Calculated properties

Q: What does rev-vdW-DF2 give for FeIr4Ge3 (P4/mmm)?
A: The density of states within about 0.2 eV of the Fermi level is 0.923 states/eV per atom, the spin polarisation near the Fermi level is -33.58 % and the largest spin moment on one atom is 2.795 μB.

Task: estimate the DFT-LDA result for Cu3Hg2S5 (R3m, rhombohedral).
Answer: density of states within about 0.2 eV of the Fermi level 0.606 states/eV per atom

Task: estimate the MS2 result for β-cobalt aluminide (biaxially strained by +3% in the (111) plane, cell otherwise fixed).
Answer: density of states within about 0.2 eV of the Fermi level 0.445 states/eV per atom, mean Fermi velocity 2.480 10⁵ m/s, energy relative to the unstrained cell 27.78 meV/atom and mean in-plane stress, positive in tension 13.03 GPa

Task: estimate the HISS result for β-GaCo.
Answer: density of states within about 0.2 eV of the Fermi level 0.241 states/eV per atom and mean Fermi velocity 3.768 10⁵ m/s